First-principles data

1. interstitial H near the HfO<sub>2</sub>/Ga-terminated GaAs(001) interface, 0.1 Å into the amorphous HfO2 from interface 2, the lower cation-terminated (001) face of GaAs against HfO2, bonded to 1 O at charge +1, bonded to 1 Ga + 1 Hf at charge -1: DFT-r2SCAN (remark: one site in one model; shallow levels aren't counted) charge state with minimum formation energy at the GaAs VBM 1 e, thermodynamically stable charge state at E<sub>F</sub> = E<sub>CBM</sub> in GaAs -1 e
2. As vacancy with added N near the Al<sub>2</sub>O<sub>3</sub>/As-terminated GaAs(001) interface, 0.7 Å inside the GaAs from interface 1, where its top As-terminated (001) surface meets Al<sub>2</sub>O<sub>3</sub>: HISS (remark: one site in one model; shallow levels aren't counted) charge state with minimum formation energy at the GaAs VBM 1 e, thermodynamically stable charge state at E<sub>F</sub> = E<sub>CBM</sub> in GaAs 0.00 e